* Ga3Al3As5Sb in P3m1, -2% biaxial strain in the (0001) plane: DFT (PBEsol) minimum optical phonon frequency ω_min at the Γ point (imaginary modes negative) 35.14 cm^-1
* ordered Sn0.25Si0.75 in P-4m2: DFT (PBE) elastic stiffness constant C33 118.2 GPa, elastic stiffness constant C44 56.28 GPa, νH 0.226, Vickers hardness (empirical model) 7.092 GPa, longitudinal wave velocity of the polycrystalline aggregate 6.136 km s⁻¹, transverse wave speed cT in a polycrystalline solid 3.651 km s⁻¹
* MnFePt2 in Pmmm: DFT (r2SCAN) (remark: not the ground state; doubtful: it includes the strain energy of another functional's geometry) formation energy per atom -0.5 eV atom⁻¹
* CdZnSSe in P3m1: PET-OMat-S+D3(BJ) (machine-learned potential) minimum optical phonon frequency ω_min at the Γ point (imaginary modes negative) 44.25 cm^-1
* ordered Hf0.5Ti0.5O2 in Pc, -0.5% biaxial strain in the (001) plane: DFT (PBE) (remark: doubtful) reciprocal of the direction-averaged inverse hole effective mass 2.829 m₀
* PdLiAl4 in R-3m, at 7.5 GPa: DFT (PBE) atomic volume 16 Å³/atom
* Na2ClF in P4/mmm: DFT (r2SCAN) calculated Eg (direct) 5.925 eV
* Sr2TiNbO6 in P4/mmm: DFT (PBEsol) ρ_calc 5.509 g/cm3, average nearest-neighbor distance ⟨dNN⟩ 2.139 Å, unit-cell edge length a 5.592 Å, c 3.971 Å, average nearest-neighbor distance at the 6-coordinate Nb site 1.986 Å
* YSi2 in P6/mmm, +1% biaxial strain in the (0001) plane: DFT-LDA (remark: without LO-TO splitting) highest optical phonon frequency at Γ 405 cm^-1
* Mn4TiVO8 in P1: PBE+U maximum local spin moment 4.600 Bohr magnetons
* Sc2InGaO6 in R3, +1% biaxial strain in the (0001) plane: DFT (PBEsol) elastic strain energy 2.282 meV atom⁻¹, direction-averaged in-plane stress σip (positive for tension) 3.443 GPa
* MgLaYO4 in I4mm: SevenNet-0 (machine-learned potential) (remark: without LO-TO splitting) highest optical phonon frequency at Γ 725 cm^-1